Simulation summary

vdW-DF predicts that the V_Cd⁰ defect in monoclinic Rb₂CdZn₂S₄ [C2/m] (36-atom cell, chemical potentials of the pure elements) (remark: doubtful: it includes the strain energy of another functional's geometry) has an E_form of 3.17 eV.

HSE predicts that the Znᵢ⁰ defect in rhombohedral Sr₂PdZn [R3m] (28-atom cell, chemical potentials of the pure elements) (remark: doubtful: it includes the strain energy of another functional's geometry) has an E_form of 0.18 eV.